Simulation summary

With r2SCAN+rVV10, we obtain for a Pca2_1 HfO2 (011) slab in vacuum (8 cation layers) (polar axis along c, 1 O per surface replaced by 2 Cl each, per 37 Å² cell) (remark: not checked against measurements; includes the effect of the field from its faces' net charge; it may have no barrier to the lower form; only metastable) an excess stress per surface in the direction of the 5.22 Å cell edge (positive values tensile) of -1.10 N/m, an excess in-plane normal force per unit width per face perpendicular to the 5.22 Å cell edge (positive in tension) of -0.24 N/m and an absolute excess shear stress per surface along the 5.22 Å lattice vector of 0.51 N/m.